First-principles data

Within binary-encounter-Bethe (BEB) theory on Hartree-Fock orbitals with an ωB97M-V threshold, gaseous ZnH(NMe2) (name: (dimethylamido)hydridozinc) (remark: not checked against measurements) is found to have a peak electron-impact total ionization cross section (TICS) of 11.2 Å² and an energy of the electron-impact ionisation cross-section maximum of 78 eV.
Within ωB97M-V//ωB97X-D3(BJ), gaseous CH3OCH2CHCH3 (remark: not checked against measurements) is found to have an adiabatic ionization energy (rearranged cation) of 5.90 eV.
Within r2SCAN-D4/SMD//B3LYP-D4 with no outer waters, the aqueous equilibrium [In(H2O)6]³⁺ + C2H4O7P2⁴⁻ ⇌ [In(C2H5O7P2)(OH)(H2O)3]⁻ + 2 H2O (ligand, in any protonation state: 1-hydroxyethane-1,1-diphosphonate) (remark: the same calculation in ωB97M-V/SMD missed its lab check; the method's mean absolute error on like measurements is 8.8 log units) is found to have a base-10 logarithm of the binding constant K at 25 °C of 49.2.
Within r2SCAN + a Boltzmann-Landauer line model, a polycrystalline C11b WSi2 interconnect line with no liner (AR = 2 (depth/width), T = 295 K, fully diffuse walls (p = 0), grain size equal to line width) (remark: not checked against measurements; some of the line model's inputs missed their lab checks; the comparison may favor copper; the grain boundaries' resistance may depend on the cell; the grain boundaries' resistance may not be converged; another form of a grain boundary would change it) is found to have a ratio of its resistance to that of a Cu line with a 1 nm liner at 10 nm trench width of 18.4, a ratio of its resistance to that of a Cu line with a 1 nm liner at 20 nm trench width of 20.3 and a ratio of its resistance to that of a Cu line with a 1 nm liner at 50 nm trench width of 17.5.